Simulation summary

* Sn4C9Si3 (P3m1, No. 156): MS2 density of states N(E) averaged over approximately EF ± 0.4 eV 0.164 states/eV per atom
* Al7Co4Ir (Pmmm, No. 47), +0.5% biaxial strain in the (001) plane: GGA-PBE density of states N(E) averaged over approximately EF ± 0.4 eV 0.638 states/eV per atom, total energy per atom referenced to zero strain 0.789 meV atom⁻¹, average in-plane normal stress (+ tensile, − compressive) 1.787 GPa
* HfTiCrN3 (P3m1, No. 156), -2.4% uniaxial strain along [0001]: GGA-PBEsol density of states N(E) averaged over approximately EF ± 0.4 eV 0.332 states/eV per atom, largest local magnetic moment (spin contribution) 1.919 Bohr magnetons, total energy per atom referenced to zero strain 6.017 meV atom⁻¹, longitudinal stress in uniaxial tension (+) or compression (−) -7.538 GPa
* Ti8Li3O16 (P-4m2, No. 115), +3% uniaxial strain along [001], other dimensions held: optB88-vdW density of states N(E) averaged over approximately EF ± 0.4 eV 0.296 states/eV per atom
* Ta6Co7 (R-3m), +4.5% shear strain between [11-20] and [1-100]: GGA-PBEsol density of states N(E) averaged over approximately EF ± 0.4 eV 1.117 states/eV per atom, total energy per atom referenced to zero strain 10.88 meV atom⁻¹, shear stress σs 5.878 GPa
* Ga3B3N4As2 (P3m1, No. 156): LDA density of states N(E) averaged over approximately EF ± 0.4 eV 0.268 states/eV per atom
* Re3NbS4Se4 (P3m1, No. 156): r²SCAN density of states N(E) averaged over approximately EF ± 0.4 eV 0.714 states/eV per atom
* V4AlC3 (P63/mmc), on the lattice of V4InC3: TPSS density of states N(E) averaged over approximately EF ± 0.4 eV 0.457 states/eV per atom
* Bi2SnNiO8 (C2/m, No. 12): GGA-PBE density of states N(E) averaged over approximately EF ± 0.4 eV 0.418 states/eV per atom
* Fe5CdO8 (F-43m), at 3 GPa: GGA-PBE density of states N(E) averaged over approximately EF ± 0.4 eV 0.557 states/eV per atom, degree of spin polarisation around EF -37.19 %, largest local magnetic moment (spin contribution) 3.817 Bohr magnetons
* TaHf (Cmmm, No. 65): GGA-PBE density of states N(E) averaged over approximately EF ± 0.4 eV 1.573 states/eV per atom
* NiHfSi2 (Pmm2, No. 25), at 20 GPa: GGA-PBE density of states N(E) averaged over approximately EF ± 0.4 eV 0.385 states/eV per atom
* Ni6Pt3Fe2Mn (Pmm2, No. 25): GGA-PBEsol density of states N(E) averaged over approximately EF ± 0.4 eV 0.779 states/eV per atom, degree of spin polarisation around EF -34.96 %, largest local magnetic moment (spin contribution) 3.393 Bohr magnetons
* NiCo4Si10 (I4/mmm, No. 139), -2% biaxial strain in the (110) plane: GGA-PBEsol (remark: doubtful: the differences between the cells may be largely numerical noise or rounding) density of states N(E) averaged over approximately EF ± 0.4 eV 0.274 states/eV per atom
* Ru3WO8 (P2/m, No. 10): r²SCAN (remark: doubtful: the average over energy may be far from the value at the Fermi level itself, and can even change the other way) density of states N(E) averaged over approximately EF ± 0.4 eV 0.534 states/eV per atom
* Mo2WTaSe8 (Pmm2, No. 25), +2.4% biaxial strain in the (010) plane: GFN1-xTB (tight binding) density of states N(E) averaged over approximately EF ± 0.4 eV 0.313 states/eV per atom, total energy per atom referenced to zero strain 11.57 meV atom⁻¹, average in-plane normal stress (+ tensile, − compressive) 3.872 GPa